* HgTl2O (R3m): DFT (r2SCAN) net magnetization 0.0 μB per atom